First-principles data

1. AlN, Fe(i), charge state +1, 3 unpaired electrons: PBEsol (partly with r2SCAN force constants) + T-matrix (remark: not checked against measurements; the defect's scattering is probably a little low; a charged defect's resonance can depend on the cell's size; leaves out scattering by the defect's spin or reorientation) lowest-lying phonon scattering resonance frequency, phase-shift derived, sharp or broad 4.7 THz
2. ZnInGaO4 [R3m], Ba on In's site, ordered model, charge -1: r2SCAN + T-matrix (remark: not checked against measurements; the defect's scattering is probably a little low; a charged defect's resonance can depend on the cell's size; the real, disordered material conducts heat much less well) lowest-lying phonon scattering resonance frequency, phase-shift derived, sharp or broad 1.4 THz
3. zinc-blende Ge0.5Si0.5, Fe(i), modeled as ordered, net defect charge +1 e, N↑ − N↓ = 3: r2SCAN + T-matrix (remark: not checked against measurements; leaves out scattering by the defect's spin or reorientation; rough, as its electronic state depends on the k-points; the real, disordered material conducts heat much less well) lowest-lying phonon scattering resonance frequency, phase-shift derived, sharp or broad 2.0 THz
4. 3C-SiC [F-43m], Sn on C's site, charge +2, 2 unpaired electrons: HSE06 (partly with r2SCAN force constants) + T-matrix (remark: not checked against measurements; the defect's scattering is probably a little low; a charged defect's resonance can depend on the cell's size; leaves out scattering by the defect's spin or reorientation; rough, as its electronic state depends on the k-points) lowest-lying phonon scattering resonance frequency, phase-shift derived, sharp or broad 3.2 THz
5. α-Al2O3 [R-3c], Bi on Al's site, charge +2: r2SCAN + T-matrix (remark: not checked against measurements; the defect's scattering is probably a little low; a charged defect's resonance can depend on the cell's size) lowest-lying phonon scattering resonance frequency, phase-shift derived, sharp or broad 3.5 THz
6. wurtzite GaN [P63mc], vacancy on N's site, charge +1: r2SCAN + T-matrix (remark: not checked against measurements; the defect's scattering is probably a little low; a charged defect's resonance can depend on the cell's size; a lower structure may have been missed; this charge state may not be the stable one) lowest-lying phonon scattering resonance frequency, phase-shift derived, sharp or broad 2.5 THz
7. MgO, Pd(Mg), q = +2: HSE06 (partly with r2SCAN force constants) + T-matrix (remark: not checked against measurements; the defect's scattering is probably a little low; a charged defect's resonance can depend on the cell's size) lowest-lying phonon scattering resonance frequency, phase-shift derived, sharp or broad 11 THz
8. rutile SnO2 [P42/mnm], Li on Sn's site, charge -3: r2SCAN + T-matrix (remark: not checked against measurements; the defect's scattering is probably a little low; a charged defect's resonance can depend on the cell's size) lowest-lying phonon scattering resonance frequency, phase-shift derived, sharp or broad 3.0 THz